DFT results

r2SCAN+rVV10 predicts that Pt2Se3S in P-3m1 has a 11 component of the elastic stiffness tensor in Voigt notation of 184 GPa, a 12 component of the elastic stiffness tensor in Voigt notation of 57.4 GPa, a 13 component of the elastic stiffness tensor in Voigt notation of 28.5 GPa, a 33 component of the elastic stiffness tensor in Voigt notation of 24.3 GPa, a 44 component of the elastic stiffness tensor in Voigt notation of 24.2 GPa and a 14 component of the elastic stiffness tensor in Voigt notation of -15.4 GPa.
r2SCAN+rVV10 gives C₁₀H₁₂CdO₈ in C2/c a 44 component of the elastic stiffness tensor in Voigt notation of 16.0 GPa, a 55 component of the elastic stiffness tensor in Voigt notation of 6.2 GPa, a 66 component of the elastic stiffness tensor in Voigt notation of 8.8 GPa, a 15 component of the elastic stiffness tensor in Voigt notation of 0.4 GPa, a 25 component of the elastic stiffness tensor in Voigt notation of 2.4 GPa and a 35 component of the elastic stiffness tensor in Voigt notation of 1.5 GPa.
r2SCAN+rVV10 gives Ba5 Hf4 S13 in I4/mmm a 11 component of the elastic stiffness tensor in Voigt notation of 157 GPa, a 12 component of the elastic stiffness tensor in Voigt notation of 34.3 GPa, a 13 component of the elastic stiffness tensor in Voigt notation of 37.0 GPa, a 33 component of the elastic stiffness tensor in Voigt notation of 142 GPa, a 44 component of the elastic stiffness tensor in Voigt notation of 30.1 GPa and a 66 component of the elastic stiffness tensor in Voigt notation of 36.4 GPa.
r2SCAN+rVV10 gives As2 B1 Cs2 Rb1 in C2/c a 44 component of the elastic stiffness tensor in Voigt notation of 7.8 GPa, a 55 component of the elastic stiffness tensor in Voigt notation of 8.6 GPa, a 66 component of the elastic stiffness tensor in Voigt notation of 7.0 GPa, a 15 component of the elastic stiffness tensor in Voigt notation of -4.5 GPa, a 25 component of the elastic stiffness tensor in Voigt notation of 1.7 GPa and a 35 component of the elastic stiffness tensor in Voigt notation of 0.8 GPa.